Relaxed structures from a DFT study of C on Al's site at the threading edge (a-type) dislocation in AlN (P63mc)

They can include metastable forms and reference structures, such as a clean host or a free molecule. Learned potentials proposed many of the starting structures, and made any amorphous part.

The defect in the perfect supercell (Al335CN336, charge -1), relaxed in r2SCAN:
672
Lattice="17.088 -18.8346 0 20.1949 18.8346 0 0 0 9.9566" pbc="T T T"
Al 1.397 -0.86 0.048
Al 35.885 -0.86 0.048
C 17.087 -17.982 0.266
N 17.087 -17.207 1.637
N 15.521 -14.347 1.838
N 18.654 -14.347 1.838
N 21.742 -14.348 1.871
N 10.874 -11.656 1.877
N 13.976 -11.65 1.869
N 17.087 -11.654 1.85
N 20.197 -11.65 1.868
N 23.301 -11.656 1.877
N 9.318 -8.966 1.883
N 12.423 -8.961 1.877
N 15.532 -8.962 1.87
N 18.642 -8.962 1.87
N 21.751 -8.961 1.877
N 24.857 -8.965 1.882
N 7.762 -6.276 1.888
N 10.868 -6.273 1.884
N 13.977 -6.272 1.879
N 17.086 -6.272 1.877
N 20.196 -6.273 1.879
N 23.305 -6.273 1.883
N 26.412 -6.276 1.886
N 29.519 -6.278 1.89
N 6.205 -3.587 1.892
N 9.312 -3.584 1.888
N 12.42 -3.584 1.885
N 15.53 -3.584 1.883
N 18.641 -3.585 1.883
N 21.751 -3.585 1.884
N 24.861 -3.585 1.886
N 27.969 -3.586 1.889
N 31.076 -3.589 1.894
N 1.562 -0.95 1.936
N 35.719 -0.951 1.936
N 4.647 -0.899 1.895
N 7.754 -0.895 1.889
N 10.863 -0.896 1.887
N 13.974 -0.896 1.886
N 17.085 -0.897 1.885
N 20.196 -0.897 1.886
N 23.308 -0.898 1.887
N 26.419 -0.897 1.888
N 29.528 -0.897 1.89
N 32.634 -0.9 1.896
N 3.076 1.789 1.878
N 6.19 1.793 1.883
N 9.304 1.793 1.885
N 12.417 1.792 1.887
N 15.529 1.791 1.887
N 18.641 1.79 1.887
N 21.753 1.79 1.888
N 24.865 1.79 1.887
N 27.978 1.791 1.886
N 31.092 1.791 1.883
N 34.205 1.789 1.879
N 7.758 4.484 1.882
N 10.866 4.482 1.886
N 13.975 4.48 1.888
N 17.085 4.478 1.889
N 20.196 4.477 1.889
N 23.307 4.478 1.888
N 26.416 4.48 1.886
N 29.524 4.482 1.882
N 32.627 4.485 1.872
N 9.317 7.175 1.884
N 12.424 7.172 1.887
N 15.531 7.168 1.889
N 18.64 7.165 1.89
N 21.75 7.165 1.89
N 24.859 7.168 1.888
N 27.965 7.173 1.884
N 10.874 9.866 1.887
N 13.98 9.861 1.89
N 17.086 9.854 1.891
N 20.195 9.851 1.891
N 23.303 9.855 1.891
N 26.409 9.862 1.888
N 15.535 12.548 1.892
N 18.64 12.537 1.894
N 21.749 12.537 1.894
N 24.854 12.549 1.891
N 17.087 15.229 1.895
N 20.194 15.22 1.897
N 23.301 15.23 1.894
Al 17.087 -15.309 2.249
Al 15.539 -12.563 2.436
Al 18.634 -12.563 2.436
Al 13.995 -15.249 2.453
Al 20.18 -15.248 2.453
Al 12.434 -12.557 2.46
Al 21.74 -12.556 2.459
Al 10.875 -9.865 2.468
Al 13.981 -9.864 2.461
Al 17.086 -9.869 2.451
Al 20.192 -9.864 2.461
Al 23.299 -9.864 2.467
Al 26.406 -9.866 2.473
Al 9.316 -7.173 2.474
Al 12.423 -7.171 2.469
Al 15.532 -7.173 2.465
Al 18.64 -7.173 2.464
Al 21.749 -7.172 2.469
Al 24.857 -7.173 2.473
Al 27.965 -7.174 2.477
Al 4.654 -4.49 2.482
Al 7.757 -4.481 2.478
Al 10.865 -4.48 2.474
Al 13.975 -4.482 2.471
Al 17.085 -4.482 2.47
Al 20.196 -4.482 2.471
Al 23.306 -4.482 2.474
Al 26.416 -4.482 2.476
Al 29.524 -4.483 2.48
Al 3.108 -1.815 2.492
Al 6.197 -1.79 2.48
Al 9.306 -1.79 2.477
Al 12.417 -1.791 2.475
Al 15.529 -1.792 2.474
Al 18.64 -1.793 2.474
Al 21.753 -1.793 2.474
Al 24.865 -1.792 2.476
Al 27.976 -1.791 2.478
Al 31.084 -1.791 2.481
Al 34.174 -1.816 2.493
Al 1.548 0.848 2.456
Al 35.734 0.848 2.457
Al 4.631 0.898 2.472
Al 7.743 0.9 2.474
Al 10.858 0.898 2.475
Al 13.971 0.897 2.475
Al 17.084 0.896 2.476
Al 20.197 0.895 2.476
Al 23.31 0.896 2.476
Al 26.424 0.897 2.476
Al 29.539 0.898 2.475
Al 32.651 0.897 2.472
Al 6.197 3.588 2.468
Al 9.307 3.587 2.473
Al 12.418 3.586 2.476
Al 15.529 3.584 2.477
Al 18.641 3.584 2.477
Al 21.752 3.583 2.477
Al 24.864 3.584 2.476
Al 27.975 3.585 2.474
Al 31.084 3.586 2.468
Al 7.759 6.278 2.47
Al 10.867 6.276 2.475
Al 13.976 6.274 2.477
Al 17.085 6.272 2.478
Al 20.196 6.272 2.479
Al 23.306 6.272 2.478
Al 26.415 6.274 2.475
Al 29.523 6.276 2.47
Al 12.425 8.967 2.477
Al 15.532 8.963 2.479
Al 18.641 8.96 2.48
Al 21.75 8.96 2.48
Al 24.858 8.963 2.478
Al 27.964 8.967 2.474
Al 17.087 11.65 2.482
Al 20.195 11.648 2.482
Al 13.983 11.656 2.48
Al 23.303 11.65 2.481
Al 26.406 11.657 2.478
Al 15.539 14.343 2.483
Al 18.639 14.335 2.482
Al 21.75 14.336 2.482
Al 20.194 17.014 2.51
N 17.087 -15.287 4.225
N 15.537 -12.556 4.335
N 18.637 -12.555 4.335
N 1.538 0.892 4.347
N 35.743 0.891 4.348
N 13.981 -15.256 4.351
N 20.193 -15.255 4.351
N 12.429 -12.556 4.359
N 21.746 -12.555 4.359
N 10.872 -9.864 4.368
N 13.979 -9.861 4.36
N 17.087 -9.86 4.353
N 20.194 -9.86 4.36
N 23.302 -9.863 4.367
N 26.408 -9.865 4.373
N 9.316 -7.173 4.374
N 12.423 -7.17 4.369
N 15.532 -7.169 4.365
N 18.641 -7.169 4.365
N 21.75 -7.169 4.369
N 24.858 -7.172 4.373
N 27.965 -7.175 4.377
N 4.655 -4.489 4.384
N 7.759 -4.483 4.378
N 10.866 -4.48 4.375
N 13.975 -4.479 4.372
N 17.086 -4.479 4.37
N 20.196 -4.479 4.371
N 23.306 -4.48 4.374
N 26.415 -4.482 4.377
N 29.522 -4.484 4.38
N 3.103 -1.803 4.393
N 6.201 -1.792 4.381
N 9.308 -1.79 4.377
N 12.418 -1.79 4.375
N 15.529 -1.79 4.374
N 18.641 -1.791 4.374
N 21.752 -1.791 4.375
N 24.863 -1.792 4.376
N 27.973 -1.792 4.379
N 31.08 -1.794 4.382
N 34.178 -1.804 4.394
N 4.64 0.896 4.377
N 7.75 0.899 4.376
N 10.861 0.899 4.376
N 13.973 0.898 4.376
N 17.085 0.897 4.376
N 20.197 0.897 4.376
N 23.308 0.897 4.377
N 26.42 0.897 4.377
N 29.532 0.897 4.377
N 32.642 0.894 4.377
N 6.205 3.587 4.369
N 9.312 3.587 4.374
N 12.42 3.586 4.376
N 15.53 3.585 4.377
N 18.64 3.584 4.378
N 21.751 3.584 4.377
N 24.861 3.584 4.377
N 27.97 3.585 4.375
N 31.077 3.585 4.369
N 7.763 6.279 4.37
N 10.87 6.277 4.375
N 13.977 6.274 4.377
N 17.086 6.272 4.378
N 20.195 6.271 4.379
N 23.305 6.272 4.378
N 26.413 6.274 4.375
N 29.519 6.277 4.37
N 12.426 8.966 4.377
N 15.532 8.962 4.379
N 18.64 8.96 4.38
N 21.749 8.96 4.38
N 24.857 8.962 4.378
N 27.962 8.967 4.374
N 17.086 11.649 4.382
N 20.194 11.647 4.382
N 23.303 11.649 4.381
N 13.982 11.656 4.38
N 26.406 11.657 4.378
N 15.539 14.345 4.385
N 18.638 14.335 4.381
N 21.751 14.335 4.381
N 20.194 17.02 4.403
Al 17.087 -17.028 4.938
Al 15.557 -14.366 4.896
Al 18.617 -14.366 4.896
Al 13.989 -11.663 4.941
Al 17.087 -11.663 4.935
Al 20.185 -11.663 4.941
Al 15.534 -8.969 4.949
Al 18.638 -8.969 4.949
Al 21.732 -14.351 4.95
Al 10.881 -11.66 4.955
Al 23.293 -11.66 4.955
Al 9.321 -8.968 4.961
Al 12.428 -8.968 4.955
Al 21.745 -8.968 4.954
Al 24.853 -8.968 4.96
Al 7.762 -6.276 4.966
Al 10.869 -6.275 4.962
Al 13.978 -6.276 4.958
Al 17.086 -6.277 4.956
Al 20.194 -6.277 4.957
Al 23.303 -6.276 4.961
Al 26.412 -6.277 4.965
Al 29.52 -6.277 4.968
Al 6.203 -3.585 4.971
Al 9.31 -3.584 4.966
Al 12.42 -3.585 4.963
Al 15.53 -3.586 4.961
Al 18.64 -3.587 4.961
Al 21.751 -3.587 4.962
Al 24.862 -3.586 4.965
Al 27.971 -3.586 4.968
Al 31.079 -3.586 4.972
Al 1.546 -0.893 4.972
Al 4.643 -0.896 4.978
Al 7.75 -0.894 4.968
Al 10.861 -0.895 4.965
Al 13.973 -0.897 4.964
Al 17.085 -0.897 4.964
Al 20.196 -0.898 4.964
Al 23.309 -0.897 4.965
Al 26.42 -0.897 4.966
Al 29.531 -0.896 4.969
Al 32.638 -0.897 4.978
Al 35.736 -0.893 4.973
Al 3.079 1.792 4.962
Al 6.189 1.794 4.965
Al 9.302 1.794 4.964
Al 12.416 1.793 4.965
Al 15.528 1.791 4.965
Al 18.641 1.791 4.966
Al 21.753 1.791 4.966
Al 24.866 1.791 4.966
Al 27.979 1.792 4.965
Al 31.093 1.793 4.965
Al 34.203 1.792 4.962
Al 7.753 4.483 4.96
Al 10.864 4.483 4.964
Al 13.974 4.481 4.966
Al 17.085 4.479 4.967
Al 20.196 4.479 4.967
Al 23.308 4.479 4.966
Al 26.419 4.48 4.965
Al 29.529 4.482 4.961
Al 32.637 4.483 4.951
Al 9.314 7.174 4.962
Al 12.423 7.173 4.965
Al 15.531 7.17 4.968
Al 18.641 7.168 4.968
Al 21.751 7.168 4.968
Al 24.86 7.17 4.966
Al 27.968 7.173 4.963
Al 10.873 9.866 4.965
Al 13.98 9.863 4.968
Al 17.087 9.858 4.97
Al 20.195 9.857 4.97
Al 23.303 9.859 4.969
Al 26.409 9.864 4.966
Al 18.641 12.547 4.971
Al 21.748 12.547 4.971
Al 15.537 12.554 4.972
Al 24.852 12.555 4.971
Al 17.095 15.245 4.982
Al 20.195 15.229 4.971
Al 23.294 15.246 4.981
N 17.087 -16.995 6.815
N 15.535 -14.338 6.792
N 18.64 -14.337 6.792
N 21.739 -14.347 6.848
N 13.978 -11.649 6.838
N 17.087 -11.648 6.833
N 20.196 -11.649 6.838
N 15.532 -8.96 6.848
N 18.641 -8.96 6.848
N 32.631 4.487 6.849
N 10.875 -11.656 6.855
N 23.3 -11.655 6.854
N 9.318 -8.965 6.861
N 12.423 -8.961 6.854
N 21.75 -8.961 6.853
N 24.856 -8.965 6.86
N 7.761 -6.275 6.866
N 10.868 -6.272 6.861
N 13.977 -6.272 6.857
N 17.086 -6.272 6.856
N 20.196 -6.272 6.857
N 23.305 -6.273 6.861
N 26.413 -6.275 6.865
N 29.52 -6.277 6.869
N 6.202 -3.583 6.871
N 9.31 -3.583 6.866
N 12.42 -3.584 6.863
N 15.53 -3.584 6.861
N 18.641 -3.584 6.861
N 21.752 -3.585 6.862
N 24.862 -3.585 6.865
N 27.971 -3.586 6.868
N 31.079 -3.585 6.872
N 1.535 -0.87 6.872
N 4.638 -0.893 6.877
N 7.749 -0.895 6.869
N 10.861 -0.895 6.865
N 13.973 -0.896 6.864
N 17.085 -0.897 6.864
N 20.197 -0.897 6.864
N 23.308 -0.898 6.865
N 26.42 -0.897 6.867
N 29.532 -0.897 6.87
N 32.643 -0.894 6.878
N 35.746 -0.871 6.873
N 3.066 1.79 6.873
N 6.185 1.793 6.867
N 9.302 1.793 6.865
N 12.416 1.792 6.865
N 15.529 1.791 6.866
N 18.641 1.79 6.866
N 21.753 1.79 6.866
N 24.866 1.79 6.866
N 27.98 1.79 6.866
N 31.096 1.791 6.868
N 34.215 1.79 6.873
N 7.756 4.484 6.86
N 10.865 4.482 6.864
N 13.975 4.48 6.866
N 17.085 4.478 6.867
N 20.196 4.478 6.867
N 23.307 4.478 6.867
N 26.417 4.48 6.865
N 29.526 4.482 6.861
N 9.317 7.175 6.862
N 12.424 7.173 6.866
N 15.531 7.169 6.868
N 18.641 7.166 6.868
N 21.75 7.166 6.868
N 24.859 7.169 6.866
N 27.965 7.174 6.863
N 10.875 9.867 6.865
N 13.981 9.864 6.869
N 17.087 9.856 6.869
N 20.195 9.854 6.87
N 23.303 9.857 6.869
N 26.407 9.865 6.866
N 18.641 12.543 6.87
N 21.748 12.543 6.87
N 15.538 12.556 6.872
N 24.85 12.557 6.871
N 20.194 15.222 6.857
N 17.1 15.253 6.881
N 23.289 15.253 6.881
Al 14.009 -15.236 7.43
Al 20.165 -15.236 7.43
Al 12.436 -12.554 7.438
Al 15.537 -12.559 7.425
Al 18.636 -12.559 7.425
Al 21.738 -12.554 7.437
Al 10.875 -9.864 7.446
Al 13.98 -9.863 7.438
Al 17.086 -9.864 7.435
Al 20.193 -9.863 7.438
Al 23.299 -9.864 7.445
Al 12.423 -7.171 7.447
Al 15.532 -7.172 7.444
Al 18.64 -7.172 7.443
Al 21.749 -7.172 7.446
Al 13.975 -4.481 7.45
Al 17.085 -4.482 7.448
Al 20.196 -4.482 7.449
Al 6.193 3.59 7.448
Al 31.089 3.588 7.449
Al 7.758 6.278 7.448
Al 29.523 6.277 7.449
Al 20.194 17.021 7.445
Al 17.087 -15.214 7.487
Al 26.407 -9.865 7.451
Al 9.315 -7.172 7.452
Al 24.858 -7.173 7.451
Al 27.966 -7.173 7.455
Al 4.646 -4.478 7.463
Al 7.754 -4.479 7.457
Al 10.864 -4.48 7.452
Al 23.307 -4.481 7.452
Al 26.417 -4.481 7.455
Al 29.527 -4.48 7.459
Al 3.07 -1.775 7.484
Al 6.188 -1.786 7.463
Al 9.302 -1.789 7.455
Al 12.416 -1.791 7.453
Al 15.528 -1.792 7.452
Al 18.641 -1.793 7.452
Al 21.753 -1.793 7.453
Al 24.866 -1.792 7.454
Al 27.979 -1.791 7.457
Al 31.094 -1.788 7.464
Al 34.211 -1.776 7.484
Al 1.48 0.934 7.485
Al 4.616 0.903 7.463
Al 7.739 0.9 7.455
Al 10.856 0.898 7.454
Al 13.971 0.897 7.454
Al 17.084 0.896 7.454
Al 20.197 0.896 7.454
Al 23.311 0.896 7.455
Al 26.425 0.897 7.455
Al 29.543 0.898 7.456
Al 32.665 0.903 7.463
Al 35.802 0.934 7.485
Al 9.306 3.587 7.452
Al 12.417 3.586 7.454
Al 15.529 3.585 7.455
Al 18.641 3.584 7.456
Al 21.753 3.584 7.456
Al 24.865 3.584 7.455
Al 27.976 3.585 7.453
Al 10.867 6.277 7.453
Al 13.976 6.275 7.456
Al 17.085 6.273 7.457
Al 20.196 6.272 7.457
Al 23.306 6.273 7.456
Al 26.415 6.274 7.454
Al 12.426 8.968 7.455
Al 15.533 8.964 7.458
Al 18.641 8.961 7.458
Al 21.75 8.961 7.458
Al 24.858 8.964 7.456
Al 27.963 8.968 7.452
Al 13.985 11.661 7.459
Al 17.088 11.653 7.46
Al 20.195 11.65 7.46
Al 23.301 11.653 7.46
Al 26.404 11.661 7.457
Al 18.645 14.341 7.465
Al 21.744 14.341 7.464
Al 15.548 14.356 7.464
N 13.989 -15.224 9.326
N 20.186 -15.223 9.326
N 17.087 -15.023 9.283
N 12.421 -12.546 9.338
N 15.505 -12.496 9.32
N 18.669 -12.496 9.319
N 21.753 -12.545 9.338
N 10.868 -9.859 9.346
N 23.305 -9.858 9.346
N 13.969 -9.841 9.338
N 17.087 -9.845 9.333
N 20.205 -9.841 9.337
N 12.419 -7.163 9.347
N 15.53 -7.163 9.343
N 18.642 -7.163 9.343
N 21.754 -7.163 9.347
N 13.974 -4.476 9.35
N 17.085 -4.477 9.348
N 20.197 -4.477 9.35
N 6.2 3.59 9.347
N 31.082 3.588 9.347
N 7.766 6.279 9.348
N 29.516 6.277 9.348
N 20.194 16.934 9.311
N 26.41 -9.864 9.352
N 9.313 -7.169 9.352
N 24.86 -7.17 9.351
N 27.967 -7.173 9.355
N 4.645 -4.478 9.361
N 7.752 -4.477 9.357
N 10.862 -4.476 9.353
N 23.308 -4.478 9.352
N 26.418 -4.48 9.355
N 29.529 -4.479 9.359
N 3.04 -1.767 9.38
N 6.178 -1.781 9.363
N 9.3 -1.787 9.356
N 12.415 -1.788 9.353
N 15.528 -1.789 9.352
N 18.641 -1.79 9.352
N 21.753 -1.79 9.353
N 24.866 -1.79 9.355
N 27.981 -1.789 9.357
N 31.103 -1.783 9.364
N 34.242 -1.768 9.38
N 4.574 0.914 9.362
N 7.73 0.902 9.356
N 10.855 0.9 9.354
N 13.971 0.898 9.354
N 17.084 0.898 9.354
N 20.197 0.897 9.355
N 23.311 0.897 9.355
N 26.427 0.898 9.355
N 29.551 0.9 9.357
N 32.707 0.913 9.362
N 1.36 0.957 9.406
N 35.921 0.957 9.406
N 9.309 3.587 9.352
N 12.419 3.586 9.354
N 15.529 3.585 9.355
N 18.64 3.584 9.356
N 21.752 3.584 9.356
N 24.863 3.584 9.355
N 27.973 3.585 9.352
N 10.871 6.277 9.353
N 13.977 6.274 9.355
N 17.085 6.272 9.357
N 20.195 6.271 9.357
N 23.305 6.271 9.356
N 26.413 6.273 9.354
N 12.427 8.967 9.355
N 15.531 8.961 9.357
N 18.64 8.958 9.358
N 21.75 8.958 9.358
N 24.857 8.961 9.356
N 27.96 8.969 9.352
N 17.084 11.645 9.359
N 20.195 11.642 9.36
N 23.304 11.645 9.358
N 13.985 11.659 9.358
N 26.403 11.661 9.357
N 18.637 14.318 9.362
N 21.751 14.319 9.361
N 15.549 14.355 9.363
Al 15.558 -14.317 9.885
Al 18.616 -14.316 9.885
Al 21.728 -14.344 9.926
Al 10.875 -11.656 9.933
Al 17.087 -11.656 9.902
Al 23.299 -11.656 9.933
Al 13.972 -11.638 9.924
Al 20.202 -11.638 9.923
Al 9.318 -8.965 9.939
Al 12.421 -8.958 9.934
Al 15.532 -8.963 9.926
Al 18.641 -8.964 9.926
Al 21.752 -8.959 9.933
Al 24.856 -8.966 9.939
Al 7.759 -6.272 9.944
Al 10.866 -6.271 9.94
Al 13.976 -6.273 9.936
Al 17.086 -6.274 9.934
Al 20.196 -6.274 9.935
Al 23.306 -6.273 9.939
Al 26.414 -6.275 9.943
Al 29.522 -6.274 9.946
Al 6.193 -3.577 9.948
Al 9.306 -3.581 9.944
Al 12.418 -3.584 9.941
Al 15.529 -3.585 9.939
Al 18.641 -3.586 9.939
Al 21.752 -3.585 9.94
Al 24.864 -3.584 9.943
Al 27.975 -3.583 9.946
Al 31.088 -3.579 9.949
Al 7.736 -0.892 9.945
Al 10.856 -0.895 9.943
Al 13.971 -0.896 9.942
Al 17.084 -0.897 9.942
Al 20.197 -0.897 9.942
Al 23.31 -0.897 9.943
Al 26.425 -0.896 9.944
Al 29.545 -0.893 9.946
Al 2.986 1.835 9.943
Al 6.157 1.796 9.938
Al 9.292 1.794 9.941
Al 12.412 1.792 9.943
Al 15.527 1.791 9.943
Al 18.641 1.791 9.944
Al 21.754 1.79 9.944
Al 24.869 1.791 9.944
Al 27.99 1.792 9.942
Al 31.124 1.795 9.938
Al 34.296 1.835 9.943
Al 7.75 4.483 9.938
Al 10.862 4.482 9.942
Al 13.973 4.48 9.944
Al 17.085 4.479 9.945
Al 20.196 4.478 9.945
Al 23.308 4.479 9.945
Al 26.42 4.48 9.943
Al 29.531 4.481 9.938
Al 32.641 4.49 9.926
Al 9.315 7.175 9.94
Al 12.423 7.173 9.944
Al 15.531 7.169 9.946
Al 18.64 7.167 9.947
Al 21.751 7.167 9.946
Al 24.86 7.169 9.944
Al 27.967 7.173 9.941
Al 10.875 9.867 9.943
Al 13.981 9.865 9.946
Al 17.086 9.856 9.948
Al 20.195 9.854 9.948
Al 23.304 9.857 9.947
Al 26.408 9.866 9.944
Al 15.541 12.56 9.948
Al 24.848 12.561 9.947
Al 20.194 15.205 9.947
Al 17.113 15.266 9.949
Al 23.276 15.267 9.948
Al 4.598 -0.885 9.95
Al 32.683 -0.886 9.951
Al 18.639 12.539 9.951
Al 21.751 12.539 9.95
